{"formula": "bare TiSi2(001) in the C54 phase", "case": "H2O adsorbed on a full inhibitor layer of 3-hexyne (bound by hexyne → C6H9* + H*; 2.6 per nm²), lateral cell area: 1.57 nm²", "xc": "r2SCAN+rVV10", "remark": "this method missed its lab check on layers' densities and losses; the slab has a lower form", "adsorption energy of the intact molecule, negative when bound [eV]": -0.36}
{"formula": "clean a-HfO2 surface", "case": "tetrakis(dimethylamido)hafnium adsorbed on a full inhibitor layer of butanethiol (bound by BuSH → C4H9S* + H*; 0.8 per nm²), lateral cell area: 1.19 nm²", "xc": "HSE06-D3(BJ)//r2SCAN+rVV10", "remark": "not checked against measurements; one patch of a glass that a learned potential made", "adsorption energy of the intact molecule, negative when bound [eV]": -3.34}
{"formula": "bare Ru(0001)", "case": "bis(cyclopentadienyl)nickel adsorbed on a full inhibitor layer of (dimethylamino)trimethylsilane (bound by SiMe3(NMe2) → SiC5H14N* + ½ H2; 1.9 per nm²), 1.57 nm² cell", "xc": "optB88-vdW//r2SCAN+rVV10", "remark": "not checked against measurements", "adsorption energy of the intact molecule, negative when bound [eV]": -0.61}
{"formula": "methylated amorphous SiO2 (a model of SiOCH), with 2.8 Si-CH3 and 1.4 OH per nm², carrying the product of O-H* + Mo(C6H6)2 → O-Mo(C6H6)(C6H6·H)*", "case": "H2 adsorbed, lateral cell area: 1.45 nm²", "xc": "r2SCAN+rVV10", "remark": "not checked against measurements; one patch of a glass that a learned potential made; the slab may have a lower form", "adsorption energy of the intact molecule, negative when bound [eV]": -0.06}
{"formula": "clean Cu(111)", "case": "HfCl4 adsorbed on a full inhibitor layer of pinacolborane (bound by HBpin → BC6H12O2* + ½ H2; 2.7 per nm²), lateral cell area: 1.48 nm²", "xc": "optB88-vdW//r2SCAN+rVV10", "remark": "not checked against measurements", "adsorption energy of the intact molecule, negative when bound [eV]": -0.46}
{"formula": "bare TiN(100) surface", "case": "(cyclopentadienyl)indium adsorbed on a full inhibitor layer of aniline (bound by aniline → C6H6N* + ½ H2; 4.5 per nm²), less one molecule per cell,, lateral cell area: 1.78 nm²", "xc": "rev-vdW-DF2//r2SCAN+rVV10", "remark": "not checked against measurements; its electronic state is in doubt", "adsorption energy of the intact molecule, negative when bound [eV]": -0.45}
{"formula": "amorphous Ta2O5 with 4.7×10¹⁴ OH/cm²", "case": "MoO2Cl2 adsorbed on a full inhibitor layer of acetylacetone (enol) (bound by Hacac + OH* → C5H7O2* + H2O; 3.1 per nm²), less one molecule per cell,, lateral cell area: 1.27 nm²", "xc": "rev-vdW-DF2//r2SCAN+rVV10", "remark": "not checked against measurements; one patch of a glass that a learned potential made; the slab has a lower form", "adsorption energy of the intact molecule, negative when bound [eV]": -1.33}
{"formula": "bare W(110)", "case": "H2 adsorbed on a full inhibitor layer of benzenethiol (bound by PhSH → C6H5S* + ½ H2; 2.0 per nm²), 1.48 nm² cell", "xc": "RPBE//r2SCAN+rVV10", "remark": "r2SCAN+rVV10 missed its lab check on layers' densities and losses", "adsorption energy of the intact molecule, negative when bound [eV]": 0.05}
{"formula": "Si(100)-(2×1), with one H on each dimer atom, carrying the product of Ru(dmbd)(CO)3 → Ru(dmbd)(CO)2* + CO", "case": "H2 adsorbed, lateral cell area: 1.18 nm²", "xc": "r2SCAN+rVV10", "remark": "not checked against measurements", "adsorption energy of the intact molecule, negative when bound [eV]": -0.07}
{"formula": "wurtzite CoO(0001) with 5.7 bridging OH per nm² (a model of native cobalt oxide)", "case": "H2O adsorbed on a full inhibitor layer of 3-hexyne (bound by hexyne + H* → C6H11*; 2.8 per nm²), lateral cell area: 1.40 nm²", "xc": "HSE06-D3(BJ)//r2SCAN+rVV10", "remark": "r2SCAN+rVV10 missed its lab check on layers' densities and losses; includes a rearrangement of the surface", "adsorption energy of the intact molecule, negative when bound [eV]": -0.80}
{"formula": "β-Si3N4(0001) with 6.0 OH and 6.0 NH per nm², carrying the product of O-H* + Mo(PhEt)2 → O-Mo(PhEt)(PhEt·H)*", "case": "H2 adsorbed, lateral cell area: 1.50 nm²", "xc": "HSE06-D3(BJ)//r2SCAN+rVV10", "remark": "not checked against measurements; the reference surface relaxed to a lower form; the slab has a lower form", "adsorption energy of the intact molecule, negative when bound [eV]": -0.09}
{"formula": "hydroxylated monoclinic ZrO2(-111), with 4.5 bridging OH per nm², carrying the product of Ru(C6H6)(chd) → Ru(C6H6)* + chd", "case": "H2 adsorbed, lateral cell area: 1.33 nm²", "xc": "rev-vdW-DF2//r2SCAN+rVV10", "remark": "not checked against measurements", "adsorption energy of the intact molecule, negative when bound [eV]": -0.14}
{"formula": "molybdenum (110) surface with an ordered (2×1) oxygen adlayer in three-fold hollows at half-monolayer coverage", "case": "HfCl4 adsorbed on a full inhibitor layer of butanethiol (bound by BuSH → C4H9S* + ½ H2; 5.0 per nm²), lateral cell area: 1.82 nm²", "xc": "r2SCAN+rVV10", "remark": "not checked against measurements", "adsorption energy of the intact molecule, negative when bound [eV]": -0.50}
{"formula": "clean Co(0001)", "case": "tricarbonyl(trimethylenemethane)ruthenium adsorbed on a full inhibitor layer of butylphosphonic acid (bound by BuPO3H2 → PC4H10O3* + ½ H2; 5.4 per nm²), lateral cell area: 1.47 nm²", "xc": "rev-vdW-DF2//r2SCAN+rVV10", "remark": "not checked against measurements", "adsorption energy of the intact molecule, negative when bound [eV]": -0.28}
{"formula": "amorphous Al2O3 with 7.2×10¹⁴ OH/cm²", "case": "tetrakis(dimethylamido)molybdenum adsorbed on a full inhibitor layer of acetic acid (bound by AcOH + OH* → C2H3O2* + H2O; 5.4 per nm²), lateral cell area: 1.11 nm²", "xc": "HSE06-D3(BJ)//r2SCAN+rVV10", "remark": "not checked against measurements; one patch of a glass that a learned potential made; the reference layer relaxed to a lower form; the slab has a lower form", "adsorption energy of the intact molecule, negative when bound [eV]": -0.64}